First-principles data

HfPt2S6 in C2/m was studied in rMGGAC, where its computed Eg (direct) equals 1.795 eV. RbBiTe2 in R-3m was studied in PET-OMat-S (machine-learned potential), where its wavenumber of the lowest-lying optical phonon at the Brillouin zone centre (negative if imaginary) equals 50.92 cm-1. LiTaRuPb in F-43m was studied in PBEsol+DMFT, where its maximum PM-phase persistent d-shell moment equals 0.000 Bohr magnetons and its largest equal-time local magnetic moment of any d shell equals 1.468 Bohr magnetons. Within PET-MAD-S 1.6 (machine-learned potential), CaMgZn2Cd in I-4m2 is found to have a wavenumber of the lowest-lying optical phonon at the Brillouin zone centre (negative if imaginary) of 101.1 cm-1.